DFT results

| Compound | Space group | System | Functional | Result |
|---|---|---|---|---|
| AlReGe | I4mm, no. 107 | (110) slab | DFT-r2SCAN | E_surf 2.1 J/m² |
| Na2AuAs | Cmcm | - | r2SCAN, harmonic | lowest zone-center optical phonon frequency from r2SCAN (imaginary modes shown as negative) 48 cm^-1; largest vibrational wavenumber at the Brillouin-zone centre (r2SCAN, LO shift omitted) 232 cm^-1; lowest cell-doubling phonon frequency (r2SCAN, negative if imaginary) 32 cm^-1; softest unstable phonon frequency calculated with the r2SCAN functional (negative, or 0 if there is none) 0 cm^-1; ω_max (r2SCAN) 247 cm^-1; mean phonon wavenumber at the r²SCAN level 124 cm^-1 |
| PdLa₂BaO₅ | P4/mbm, no. 127 | - | DFT-r2SCAN | cell volume per atom 16 Å³ per atom |
| Zr5Sb3S | P63/mcm | (21-32) surface | DFT-PBEsol | WF 3.9 eV |